Simulation summary

Calculations on a nitrogen dopant on an oxygen site (next to 2 Ge and 1 Si) in GeSiO4 in No. 65 (12.5% N-doped, -1% (001) epitaxial strain ({001} in tetragonal indexing)) with r2SCAN yield a total magnetic moment per cell of 1 μB and a largest single-site spin moment (m_max) of 0.609 μB.
Calculations on the (111) surface of L12 TiZn3 in Pm-3m (6.7 Å film) with revPBE yield a mean density of states in a window of roughly ±0.2 eV centred on EF of 1.039 states/eV per atom.
Calculations on a neutral fluorine monovacancy in YLuSe2F2 in No. 166 (24 atoms per supercell, pure elements as reference) with PBE yield a formation energy of 5.37 eV.
Calculations on HfWO4 in No. 7 with r2SCAN yield a mean separation ⟨d⟩ between hafnium and its 7 closest neighbors of 2.127 Å.